Simulation summary

- Cu2CdGeTe4 (I-42m): HSE calculated gap between the highest occupied and lowest unoccupied levels 0.677 eV
- 4Ha-TaSe2, Bi incorporated on the Se sublattice (site 3 of 4), site fraction 1/24: vdW-DF3-opt2 (remark: doubtful: it includes the strain energy of another functional's geometry) substitution energy E_sub 2.18 eV
- Ag2Cu (P4/nmm, No. 129), (101) slab, film thickness 8.2 Å: PET-MAD-S 1.6 (machine-learned potential) specific surface energy 1.16 J/m^2
- Ba2Cu2SSe2 (C2/m, No. 12), neutral S-on-Se antisite defect, supercell size: 28 atoms, reference: pure elements: PET-MAD-S 1.6 (machine-learned potential) defect formation enthalpy ΔHf -0.05 eV
- Ru5Rh3Co4 (P3m1, No. 156), Cu incorporated on the Co sublattice (next to 6 Co, 3 Rh and 3 Ru), dopant: Cu, 25%: GGA-PBEsol DOS near EF (about ±0.4 eV) 1.035 states/eV per atom, spin polarization ratio near the Fermi energy -8.56 %, net spin magnetisation per cell 4.471 μ_B, highest spin magnetic moment among all atomic sites 1.710 μ_B
- AgGaAl5 (P4/mmm, No. 123), neutral Ag vacancy, supercell size: 28 atoms, reference: pure elements: SevenNet-l3i5 (machine-learned potential) defect formation enthalpy ΔHf 0.81 eV
- Nb2Co3Zn2 (R-3m, No. 166), (11-20) slab, film thickness 10.5 Å: r²SCAN specific surface energy 2.12 J/m^2
- ZnSnPSb (I212121), Pb substituting for Sn, 1 in 8: GGA-PBEsol substitution energy E_sub 0.62 eV
- Ca3Zn5Ru2O12 (R32, No. 155): r²SCAN atomic volume 11.8 Å³/atom
- MnAu2Sn6 (Immm, No. 71), (100) slab, film thickness 9.0 Å: HSE net magnetization 0.38 μB/atom
- bridgmanite (MgSiO3), Co incorporated on the Mg sublattice, site fraction 1/8: HSE12s calculated largest spacing between adjacent energy levels near the Fermi level 6.817 eV, calculated gap between the highest occupied and lowest unoccupied levels 6.817 eV, net spin magnetisation per cell 3 μ_B, highest spin magnetic moment among all atomic sites 2.693 μ_B [measured: undoped MgSiO3 (enstatite, Pbca): band gap 8.8 eV (300 K, normal-incidence specular reflectance)]
- B3Si (Imma), Tl substituting for Si (site 1 of 2), 1 in 16: SOGGA (remark: doubtful: the moment doesn't fit the electron count, so bands are partly filled on this k-mesh) net spin magnetisation per cell 0.885 μ_B, highest spin magnetic moment among all atomic sites 0.146 μ_B
- TiTaCr4 (F-43m), Nb substituting for Ti, 1 in 4: r²SCAN a 6.869 Å, mean distance between the dopant and its 16 nearest neighbours 2.892 Å, ΔV_atom/V_atom 0.524 %
- Y2Pt2Pd4B (I4/mmm, No. 139), neutral B vacancy, supercell size: 36 atoms, reference: pure elements: GGA-PBEsol defect formation enthalpy ΔHf -0.07 eV
- Pt3SeS5 (Cm), sheet, 1 layer: mTASK reciprocal of the direction-averaged inverse hole effective mass 1.351 m_0
- InGa4Sb5 (Imm2): MACE-MPA-0+D3(BJ) (machine-learned potential) G_Hill 23.62 GPa, polycrystalline Young's modulus (Hill) 61.55 GPa, maximum zone-centre phonon frequency ω_max of the modelled cell 209.1 1/cm, Hill-averaged Poisson ratio 0.303, empirically estimated Vickers hardness 3.566 GPa, polycrystalline longitudinal sound velocity 3.870 km/s
- TiCuNi4 (R3m, No. 160): EAM (force field) polycrystalline transverse sound velocity 2.766 km/s, Debye temperature from elastic constants 397.8 K
- BaMg5Pt2 (Immm), (100) surface, 10.8 Å film: GGA-PBEsol specific surface energy 0.88 J/m^2
- IrIn2BiO8 (Cmmm, No. 65): r²SCAN (remark: not the ground state) highest spin magnetic moment among all atomic sites 0.944 μ_B
- NaBa2RuO6 (Fm-3m, No. 225), (110) slab, film thickness 5.8 Å: HISS calculated band gap 1.76 eV
- YScRh2Te2 (P-4m2, No. 115): HSEsol calculated band gap 0.97 eV
- Nb2MoRu (Fm-3m), neutral N interstitial, 32-atom cell: r²SCAN DOS near EF (about ±0.4 eV) 0.458 states/eV per atom
- La3PbC (R-3m), In substituting for Pb, 1 in 7: r²SCAN substitution energy E_sub 0.46 eV
- Ca3ZnAl3Sn2 (P31m, No. 157), Ge incorporated on the Sn sublattice, site fraction 1/12: r²SCAN DOS near EF (about ±0.4 eV) 0.318 states/eV per atom